Simulation summary

r²SCAN+SOC gives Br1 Co1 La1 Nb2 O7 (space group P4/mmm) a density of states within about 0.4 eV of the Fermi level of 0.238 states/eV per atom, a largest spin moment on one atom of 2.634 μB and a largest orbital moment on one atom, in size of 0.365 μB.

mBEEF predicts that As2 Sc3 Se1 (space group P6<sub>3</sub>/mmc) (uniaxial strain ε = +1.5% along [0001]) has a density of states within about 0.4 eV of the Fermi level of 0.329 states/eV per atom.

MN15-L gives Al6 Co3 Pt1 Ru2 (space group P4/mmm) a density of states within about 0.4 eV of the Fermi level of 0.422 states/eV per atom, a spin polarisation near the Fermi level of 6.46 % and a largest spin moment on one atom of 0.682 μB.

DFT (PBEsol) gives Ba3 O7 V2 (space group I4/mmm) (ferromagnetically ordered) a density of states within about 0.4 eV of the Fermi level of 0.343 states/eV per atom, a spin polarisation near the Fermi level of 10.03 % and a largest spin moment on one atom of 0.225 μB.

AM05+SOC gives Sc3Hf2TaIr6 (space group Cmmm) a density of states within about 0.4 eV of the Fermi level of 0.673 states/eV per atom.

DFT-LDA gives Zr6FeCd5 (space group Immm) (at 2 GPa) a density of states within about 0.4 eV of the Fermi level of 0.823 states/eV per atom.

DFT-LDA predicts that Co2 Ir1 Mn3 Si6 (space group C2/m) has a density of states within about 0.4 eV of the Fermi level of 0.442 states/eV per atom.

DFT (PBEsol) predicts that Ag2 Au1 Ba3 Mg6 Pt3 (space group Fmm2) (-3% biaxial strain parallel to (010)) (remark: doubtful: the average over energy may be far from the value at the Fermi level itself, and can even change the other way) has a density of states within about 0.4 eV of the Fermi level of 0.436 states/eV per atom.

r2SCAN meta-GGA gives Mo2ZnO4 (space group Fd-3m) a density of states within about 0.4 eV of the Fermi level of 0.493 states/eV per atom.

DFT-LDA predicts that Cd6 S1 Se4 Te1 (space group P3m1) has a density of states within about 0.4 eV of the Fermi level of 0.249 states/eV per atom.

HSE06 hybrid DFT predicts that Li3 Mg1 Pd18 W2 (space group I4mm) has a density of states within about 0.4 eV of the Fermi level of 0.532 states/eV per atom.

DFT (PBEsol) predicts that Mg3 O4 Ta1 (space group Cmmm) (with the lattice vectors of Mg<sub>3</sub>VO<sub>4</sub>) has a density of states within about 0.4 eV of the Fermi level of 0.294 states/eV per atom, a shear modulus (Hill average) of 101.8 GPa, a Young's modulus (Hill average) of 262.9 GPa, a Poisson's ratio (Hill average) of 0.291, a longitudinal speed of sound in a polycrystal of 7.004 km/s and a transverse speed of sound in a polycrystal of 3.799 km/s.

r²SCAN+rVV10 predicts that Mo1 S8 V2 W1 (space group Pmm2) has a density of states within about 0.4 eV of the Fermi level of 0.462 states/eV per atom.

DFT (PBEsol) predicts that Au7 Ga2 In2 (space group C2/m) (-1.5% biaxial strain parallel to (001)) has a density of states within about 0.4 eV of the Fermi level of 0.302 states/eV per atom and a mean in-plane stress, positive in tension of -1.198 GPa.

HSE06 hybrid DFT predicts that Al3 Ga3 Ir2 Rh4 (space group Pmmm) (uniaxial strain ε = +2.4% along [100]) (remark: doubtful: the average over energy may be far from the value at the Fermi level itself, and can even change the other way) has a density of states within about 0.4 eV of the Fermi level of 0.238 states/eV per atom.

TM predicts that As5 Ga1 In5 N1 (space group Cm) (at 2 gigapascals) has a density of states within about 0.4 eV of the Fermi level of 0.113 states/eV per atom.

r²SCAN+D3(BJ) gives C<sub>18</sub>H<sub>8</sub>N<sub>4</sub>Te<sub>2</sub> (space group C2/m) a density of states within about 0.4 eV of the Fermi level of 0.124 states/eV per atom.

OFR2 predicts that Au6 Ba2 In1 Tl5 (space group Pm) has a density of states within about 0.4 eV of the Fermi level of 0.399 states/eV per atom.

HSE06 hybrid DFT gives Au1 Pd1 Ti8 Zn2 (space group I4/mmm) a density of states within about 0.4 eV of the Fermi level of 0.423 states/eV per atom.

DFT (PBEsol) gives Ge2 Ni2 Ti1 Zr1 (space group Pmn2<sub>1</sub>) (remark: doubtful: the average over energy may be far from the value at the Fermi level itself, and can even change the other way) a density of states within about 0.4 eV of the Fermi level of 0.520 states/eV per atom.

r2SCAN meta-GGA gives Ga2 N6 Na3 Tl3 (space group P-6) (with the lattice vectors of Na<sub>3</sub>In<sub>3</sub>Ga<sub>2</sub>N<sub>6</sub>) a density of states within about 0.4 eV of the Fermi level of 0.443 states/eV per atom.

HSE06 hybrid DFT predicts that PtAg3Au3In5 (space group P3m1) has a density of states within about 0.4 eV of the Fermi level of 0.327 states/eV per atom.

rev-vdW-DF2 predicts that As2 Nb1 Te3 (space group P-3m1) has a density of states within about 0.4 eV of the Fermi level of 0.515 states/eV per atom.

r²SCAN+D3(BJ)-ATM predicts that Mg1 Nb5 O12 (space group C2) has a density of states within about 0.4 eV of the Fermi level of 0.271 states/eV per atom.

MS0 predicts that Bi1 F9 Ni2 (space group P321) has a density of states within about 0.4 eV of the Fermi level of 0.151 states/eV per atom, a spin polarisation near the Fermi level of 97.04 % and a largest spin moment on one atom of 1.063 μB.

LAK predicts that Al3 B3 N4 Sb2 (space group P3m1) (remark: doubtful: the average over energy may be far from the value at the Fermi level itself, and can even change the other way) has a density of states within about 0.4 eV of the Fermi level of 0.121 states/eV per atom.

WC predicts that C3 Pb7 Si2 (space group P3m1) has a density of states within about 0.4 eV of the Fermi level of 0.400 states/eV per atom.

TM gives Au1 Co1 Cu4 Sn6 (space group P-3m1) a density of states within about 0.4 eV of the Fermi level of 0.434 states/eV per atom.

rev-vdW-DF2 gives Ge3Sc2Se3Te3 (space group R3m) a density of states within about 0.4 eV of the Fermi level of 0.248 states/eV per atom.

MVS predicts that Ag6 Hf3 Ti1 Zr2 (space group Cmm2) has a density of states within about 0.4 eV of the Fermi level of 0.502 states/eV per atom.

mBEEF predicts that Au1 Mg3 Rh4 (space group I4<sub>1</sub>/amd) (at 10 gigapascals) has a density of states within about 0.4 eV of the Fermi level of 0.736 states/eV per atom.

optB88-vdW predicts that Ba2SrCu3As3 (space group R32) (R32 order with 67% unlike pairs) has a density of states within about 0.4 eV of the Fermi level of 0.287 states/eV per atom.